trigonal Sc2CI2 (#164) was studied in r2SCAN+D4, where its mean atomic volume equals 23.4 Å^3/atom.

Within r2SCAN+rVV10, trigonal B4AsP3 (#156) is found to have a mean atomic volume of 12.1 Å^3/atom.

Within r2SCAN+rVV10, SrBi3 (Pm-3m) is found to have a mean atomic volume of 31.6 Å^3/atom.

rhombohedral BiLa7O12(0001) (#148) was studied in r2SCAN+rVV10 (remark: about 1.0 eV more on a face of like energy), where its depth of the valence band maximum below the vacuum level in semilocal DFT equals 3.16 eV and its electron affinity at the semilocal level equals -0.10 eV.

Within r2SCAN, tetragonal Co4Mn2TaHfSb4 (#82) is found to have a maximum local moment m_max of 3.92 μ_B, a saturation magnetization of 0.39 T, a magnitude of the spin polarization at the Fermi level of 100 % and a ferromagnetic stabilization energy relative to the lowest competing magnetic order of 51 meV per magnetic atom.

Within the study of doping limits (r2SCAN+rVV10, against HSE06's band edges), monoclinic W2NbS5Cl (#6) is found to have a p-type dopability limit above the valence band edge of -0.37 eV and a depth of the n-type pinning level below the bottom of the conduction band of 0.95 eV.

The (10-2) surface of Ru4SnGe2Si (P1) was studied in r2SCAN, where its specific surface energy equals 1.71 J/m².

orthorhombic AgLiSiS3 (#20) was studied in r2SCAN, where its theoretical density equals 3.23 g/cm³, its E_compound − E_competing phases equals 6 meV/atom and its energy of cohesion equals 3.83 eV/atom.

Mg2NiO3 (P4/mmm) was studied in HSE06, where its mean atomic volume equals 9.2 Å^3/atom.

Within r2SCAN, CoPd2As6 (Pbca) is found to have a modulus of rigidity (G) of 51 GPa and a Young's modulus of elasticity of 136 GPa.

monoclinic Sn4RhY4 (#12) was studied in r2SCAN, where its theoretical density equals 6.73 g/cm³, its E_compound − E_competing phases equals 9 meV/atom, its energy of cohesion equals 4.76 eV/atom and its density of states at the Fermi level equals 0.49 per eV per atom.

Within r2SCAN, triclinic Ti6Y4Rb3CsO20 (#1) is found to have a bulk modulus K of 70 GPa.

cubic TiSi7C8 (#216) was studied in r2SCAN+rVV10, where its theoretical density equals 3.32 g/cm³, its E_compound − E_competing phases equals 158 meV/atom and its energy of cohesion equals 6.52 eV/atom.

Within r2SCAN+rVV10, rhombohedral lanthanum orthoborate (#167) is found to have a magnetization M of 0.00 Bohr magnetons per atom.

Hf4BN3 (Pm-3m) was studied in r2SCAN, where its bulk modulus K equals 251 GPa.

SrLaAlTiO6 (P4mm) was studied in HSE06, where its mean atomic volume equals 11.3 Å^3/atom.